PET-OMat-S (machine-learned potential) predicts that TiFeO₃ (R3c) (+2.25% (0001) biaxial strain, out-of-plane dimension fixed) has a strain-induced change in total energy of 12.78 meV atom⁻¹ and a direction-averaged in-plane stress σ_ip (positive for tension) of 8.002 GPa. vdW-DF-cx predicts that YAl₃O₆ (C2/m) (under biaxial strain of -3.6% in the (001) plane) (remark: doubtful) has a harmonic mean of the directional hole effective masses of 1.242 m_e. PET-MAD-S 1.6 (machine-learned potential) predicts that Ta2GaC MAX phase (P63/mmc) (-0.5% uniaxial strain along [0001]) has a volume per atom of 14.1 Å³/atom. PBE+D3(BJ) gives Cd4SSe2Te (P3m1) a volume per atom of 29.2 Å³/atom. r²SCAN predicts that CaAl₂TiO₆ (P4/mmm) has a density of 4.151 g/cc, an average nearest-neighbor distance of 1.946 Å, a lattice parameter a of 3.621 Å, a lattice parameter c of 7.260 Å and a ⟨d⟩ from the Ca site to its 12 NNs of 2.671 Å. LDA predicts that Zn₂GeSiN₄ (P2₁) (under biaxial strain of +1% in the (001) plane) has a lattice parameter a of 5.360 Å, a unit-cell parameter b of 5.115 Å, a lattice parameter c of 6.228 Å, a density of 5.591 g/cc, an average nearest-neighbor distance of 1.836 Å and a minimum first-shell coordination distance d_min of N of 1.749 Å. PET-OMat-S (machine-learned potential) predicts that Ti₂AgIn (P4mm) (uniaxial [100] strain of +2%, laterally clamped) has a lowest zone-center optical phonon frequency (negative if imaginary) of 104.4 cm^-1. PBEsol gives Th₂N₂Te (I4/mmm) (remark: doubtful: two programs disagree under PBEsol) a birefringence Δn (n_e − n_o) of -0.275. PBEsol+U predicts that magnesium titanium trioxide (MgTiO₃) (R3m) has a lowest zone-center optical phonon frequency (negative if imaginary) of -96.97 cm^-1. PBE predicts that TiTaRuNi (F-43m) (at 2 GPa) has a near-Fermi-level density of states (DOS, window half-width ≈ 0.2 eV) of 0.961 states/eV per atom and a mean magnitude of the group velocity on the Fermi surface of 3.364 10⁵ m/s. r²SCAN predicts that CdMg₄O₅ (I-4m2) (under biaxial strain of +1.6% in the (001) plane) has a strain-induced change in total energy of 1.688 meV atom⁻¹ and a direction-averaged in-plane stress σ_ip (positive for tension) of 1.212 GPa. r²SCAN gives HfSn₃S₂Se₆ (P3m1) (remark: doubtful: it includes the strain energy of another functional's geometry) a formation energy of -0.74 eV atom⁻¹.